Simulation summary

α-quartz SiO2 (space group P3221), Al on Si's site next to S on O's site, charge +2, spin 1/2, about C1 symmetry, nucleus: Al with 4 O at 1.66 to 1.92 Å and 1 Si at 2.62 Å, part of the defect, 3.57 Å from the atom with the most spin by r²SCAN on HSE06 geometries (remark: the sign means little, as η is near 1) => quadrupole coupling eQVzz/h of ²⁷Al 18.1 MHz
hydroxylated monoclinic HfO2(-111), with 2.3 terminal OH and 2.3 bridging OH per nm², Co atom (in C2CoNO3; bonded to N and 2 C, and to O of the surface) of the adsorbed product of the step Co(CO)3(NO) → Co(CO)2(NO)* + CO, coverage 0.76 per nm² by r²SCAN ΔSCF on r²SCAN+rVV10 geometries (remark: not checked against measurements; the product may have lower forms; less sure for a transition metal in a compound) => initial-state part of the Co 2p3/2 shift (relative to Co bonded to N and 3 C in gaseous Co(CO)3(NO)) -0.89 eV